Computed values

| Formula | System | Method | Remark | Zn 1s binding energy shift without final-state effects, relative to the Zn average in the defect-free film [eV] | Zn 1s binding energy shift without final-state effects, relative to the same atom in the absence of the defect [eV] |
|---|---|---|---|---|---|
| amorphous InGaZnO4 of low density (4.75 g/cm³) | Zn atom (bonded to 4 O; 2.48 Å from the defect) at interstitial H (charge -1; as a hydroxyl; nearest metals Zn at 2.5 Å, In at 2.9 Å, Ga at 3.3 Å, Ga at 3.4 Å and Zn at 3.6 Å) | r2SCAN | not checked against measurements; a learned potential made the glass; it may ionize in a larger cell; metals trap two of the electrons, and in HSE06 such forms are almost never as stable as charge +1; without the cell's charged background, about 0.2 eV higher per unit of positive charge; with the core hole its sign may differ | -0.47 | -0.34 |